Simulation summary

| compound | case | functional | remark | average adatom–adatom binding energy per atom of the cluster, isolated-adatom reference (positive = attractive) [eV] | adatom detachment energy (one atom, final state an isolated adatom) [eV] | E_form per atom (vs. bulk metal) [eV] | per-atom atomization energy of the supported cluster, to free atoms and the bare surface [eV] | splitting energy into 2-atom + 2-atom adsorbed clusters [eV] |
|---|---|---|---|---|---|---|---|---|
| Cu_4 cluster on α-cristobalite SiO2(101) (4.9 NH2/nm²) | best structure from the search, no reaction with the substrate | r²SCAN+rVV10 | this method missed its lab check; may include a change of the surface itself; the surface is metastable, as it has a lower form; the flat form isn't level | 1.27 | 1.85 | 1.80 | 2.34 | 1.11 |